{"formula": "hexagonal Sr2NiCuSb2", "sg": "P-6m2", "case": "(0001) in-plane biaxial strain of +2.4%, no out-of-plane cell relaxation", "xc": "DFT-r2SCAN", "remark": "without LO-TO splitting", "highest phonon wavenumber at q = 0 (without LO–TO splitting) [1/cm]": 176}
{"formula": "rhombohedral HfTeCl2", "sg": "R3m", "xc": "PET-MAD-S 1.6 (machine-learned potential)", "c11 [GPa]": 65.97, "c12 [GPa]": 135.1, "c13 [GPa]": 46.83, "c33 [GPa]": 105.8, "c44 [GPa]": 36.25}
{"formula": "trigonal TiMo3S4Te4", "sg": "P3m1", "case": "+1% strain applied along the [11-20] axis", "xc": "r2SCAN+D3(BJ)", "N(E) within ~0.4 eV of EF [states/eV per atom]": 0.325, "strain-induced change in total energy [meV atom⁻¹]": 0.715, "uniaxial stress (tension positive) [GPa]": 1.179}
{"formula": "tetragonal Nb3Pd2", "sg": "I4/mmm", "xc": "optB88-vdW", "N(E) within ~0.2 eV of EF [states/eV per atom]": 0.760}
{"formula": "rhombohedral Al5P2As2Bi", "sg": "R3m", "case": "(0001) biaxial strain, ε = -1%", "xc": "DFT-HSE06", "volume [Å3/atom]": 23.1}
{"formula": "orthorhombic nickel trialuminide (NiAl3)", "sg": "Pmmm", "xc": "BEEF-vdW", "N(E) within ~0.2 eV of EF [states/eV per atom]": 0.433}
{"formula": "SiGe", "sg": "R-3m", "measured": "Si0.5Ge0.5 (alloy, amorphous): optical gap 1.45 eV (film, hydrogenated a-Si,Ge:H, about 50 at.% Ge, glow discharge, Tauc plot)", "xc": "DFT (LDA)", "calculated energy gap [eV]": 0.26}
{"formula": "rhombohedral Pb3Si4Ge7", "sg": "R3m", "xc": "r2SCAN+SOC", "N(E) within ~0.4 eV of EF [states/eV per atom]": 0.137}